Q: What does M06-2X give for MgZn$_6$O$_7$ (#8)?
A: The calculated width of the largest electronic gap close to E$_F$ is 6.173 eV and the calculated HOMO-LUMO gap is 6.173 eV.